DFT results

Calculations on a Zr atom (in C8H25N4Zr; bonded to 4 N, and to O of the surface) of reacted Zr(NMe2)4 (turned into C8H25N4Zr (with H from the slab, on O)) on (100) surface of Si0.5Ge0.5 with each dimer capped by OH at silicon and H at germanium, the groups alternating sides along the row (areal coverage of 0.82 per square nanometer) with r²SCAN on r²SCAN+rVV10 geometries (remark: one random arrangement of the alloy; other products may be lower; less sure, as electrons probably drifted into a level that the hole pulls down) yield a net Bader charge of the core-ionized zirconium atom, core-hole charge included of 2.37 e and a core-hole-induced increase in the adsorbate's Bader electron count (overestimates CT) of 0.26.
Calculations on CH3OH* dissociation to CH3O* + H* on C6H6/Mo(321) with 1.2 C6H6 species/nm² (periodic surface cell of 1.67 square nanometres) with r²SCAN+rVV10//rev-vdW-DF2 (remark: not checked against measurements) yield an energy change of the surface reaction, each species adsorbed on its own of -2.01 eV.
Calculations on an O atom (bonded to 3 Ga at 1.85 to 2.06 Å) (the higher in coupling of 2 such) in amorphous oxide of Ga and Zn in the atomic ratio 5:1 (quenched, defect-free, sample ID 6) with HSE06 on r²SCAN geometries (remark: such values missed their lab check; a learned potential made the glass) yield a C_Q(¹⁷O) of 6.09 MHz.
Calculations on the reaction GeH4(g) → GeH3* + H* (dissociative adsorption; GeH3 goes to the Ga atom and H to the Sb atom) at two bonded surface atoms (bare Ga and bare Sb) on clean GaSb (110) (1.58 nm² simulation cell) with transition-state theory on RPBE//r²SCAN+rVV10 (remark: r2SCAN+rVV10 missed its lab check on barriers) yield a base-10 logarithm of the per-site rate (s⁻¹, per free site) of barrier crossing from the gas at 1 Torr and 400 °C of -5.3, a base-10 logarithm of the per-site rate (s⁻¹, per free site) of barrier crossing from the gas at 1 Torr and 550 °C of -3.6 and a base-10 logarithm of the per-site rate (s⁻¹, per free site) of barrier crossing from the gas at 1 Torr and 700 °C of -2.4.